Computed values

HSE gives missing O atom with 2 H atoms added, near the boundary of amorphous HfO$_{2}$ on amorphous InGa$_{3}$Zn$_{2}$O$_{8}$ (1.0 Å into the amorphous HfO2 from interface 1) (remark: one site in one model; shallow levels aren't counted; the passivant doesn't stay bonded at the defect; includes a wider rearrangement of the stack) a stable charge state across the a-InGa$_{3}$Zn$_{2}$O$_{8}$ band gap of 4 e.
HSE predicts that O vacancy in the vicinity of the a-InGa$_{3}$Zn$_{2}$O$_{8}$/a-Al$_{2}$O$_{3}$ interface (5.2 Å into the amorphous Al2O3 from interface 1) (remark: one site in one model; shallow levels aren't counted; a lower structure may be missing) has a stable charge state across the a-InGa$_{3}$Zn$_{2}$O$_{8}$ band gap of 2 e.